Simulation summary

| formula | symmetry | functional | result |
|---|---|---|---|
| C8H8FNO2 | P21/c | r²SCAN+rVV10 shifted to the HSE06 gap | refractive index at 589 nm at 10° to the c axis 1.68; nb(589 nm) 1.70; RI at 589 nm (almost normal to the bc plane) 1.83 |
| monoclinic AlCsP₂S₅Se₂ | C2 | r²SCAN+rVV10 | formation energy relative to the convex hull 7 meV per atom; crystal binding energy relative to isolated atoms 3.66 eV atom⁻¹; density 3.13 g/cm^3 |
| trigonal KInNbCl₆ (potassium indium niobium chloride) | P-31c | r²SCAN+rVV10 | shortest Nb–Cl distance 2.43 Å; shortest In–Cl distance 3.05 Å; shortest K–Cl distance 3.09 Å |
| BaFeAsO | P4/nmm | r²SCAN | magnetic polarization J 0.040 T; spin polarisation at the Fermi level -71 % |
| orthorhombic Mn₂Rh₃Sn intermetallic | Cmmm | r²SCAN+SOC | magnetic anisotropy energy density 0.24 MJ/m³; magneto-crystalline anisotropy energy E_MCA 0.066 meV per magnetic atom; magnetocrystalline anisotropy field μ₀H_A 0.49 T; κ (magnetic hardness) 0.45; theoretical (BH)_max 286 kJ/m³; spin magnetization 1.22 T |
| cubic ZrFe₄Rh intermetallic | F-43m | r²SCAN | bulk elastic modulus 173 GPa |
| AuSbS | P213 | r²SCAN | per-atom electron population of the occupied S(3p) states 4.7; mean energy of the filled sulfur 3p states measured from the Fermi level -4.18 eV |
| orthorhombic Ba₂HgS₅ (barium mercury sulfide) | Pnma | r²SCAN+SOC | valence-band spin-splitting energy 0.00 meV; coefficient α of the SOC-induced valence-band spin splitting 0.00 eV Å; conduction-band spin splitting 0.00 meV; spin-splitting parameter α of the conduction band 0.00 eV Å |
| CaMg5S6 | C2/m | r²SCAN | m*_DOS (electrons) 0.75 m_0; CB effective density of states at 300 K 1.6e+19 cm⁻³; energy offset of the second conduction band from the first 0.22 eV; effective mass of a hole (m*h) 1.1 m_0; hole DOS effective mass 1.9 m_0; 300 K effective density of valence-band states NV 6.4e+19 cm⁻³ |
| monoclinic ordered Sr₀.₂Ca₀.₈O | C2/m | r²SCAN | modulus of rigidity (G) 75.1 GPa; elastic modulus 184 GPa; negative ratio of transverse to axial strain 0.22; density 3.77 g/cm^3; modulus of hydrostatic compression 110 GPa; universal anisotropy 0.01 |
| orthorhombic La₃Pt₂Sn₇ intermetallic | Cmmm | r²SCAN | color coordinate L* 80; CIELAB a* 1; CIELAB yellow-blue coordinate b* 1; C* 1 |
| La6CoRuIn2 | Fm-3m | r²SCAN | formation energy -0.36 eV atom⁻¹ |
| rhombohedral CaHf₂Zn₉ intermetallic | R-3m | r²SCAN | relative change in magnetic moment per unit volumetric strain, (dM/M)/(dV/V) 0.48; modulus of hydrostatic compression 96.5 GPa |
| CaLaPd2Al4 | Amm2 | r²SCAN | unscreened intraband plasma energy 3.71 eV; lowest unscreened intraband plasma energy over electric-field directions 3.42 eV; lowest plasmon frequency 13.13 eV; negative of the ratio of the real to the imaginary part of the permittivity at 633 nm 0.02; percentage of solar radiation absorbed by an opaque slab 42 %; visible light transmittance of a 10 nm film 26 % |
| hexagonal Zr₃Ti₃NiAs₂ (zirconium titanium nickel arsenide) | P-62m | r²SCAN | average QTAIM atomic volume of Zr 16.4 Å3; average QTAIM atomic volume of Ti 12.7 Å3; average QTAIM atomic volume of Ni 21.4 Å3; average QTAIM atomic volume of As 24.4 Å3 |
| triclinic Ca₂Co₅Fe₃O₂₄Sr₆ | P1 | r²SCAN+U | theoretical bandgap energy 0.00 eV |